cubic La₂O₃, interstitial Na atom (Naᵢ)
functional: HSE
nearest-neighbour Na–O distance, charge state 0: 2.37 angstrom

rhombohedral BaTiO₃ (R3m), Na substitutional on Ba (Na_Ba)
functional: DD-RSH-CAM
nearest-neighbour Na–O distance, charge state +3: 2.30 angstrom
off-centre displacement of the Na atom at charge +3: 0.53 angstrom
nearest-neighbour Na–O distance, charge state +1: 2.31 angstrom
off-centre displacement of the Na atom at charge +1: 0.31 angstrom
nearest-neighbour Na–O distance, charge state -1: 2.54 angstrom
off-centre displacement of the Na atom at charge -1: 0.28 angstrom

MgZnO2 (Pmc21), Na on Zn's site, an ordered alloy
functional: DD-RSH-CAM
nearest-neighbour Na–O distance, charge state +1: 2.11 angstrom
off-centre displacement of the Na atom at charge +1: 0.12 angstrom
nearest-neighbour Na–O distance, charge state 0: 2.14 angstrom
off-centre displacement of the Na atom at charge 0: 0.14 angstrom
nearest-neighbour Na–O distance, charge state -1: 2.19 angstrom
off-centre displacement of the Na atom at charge -1: 0.02 angstrom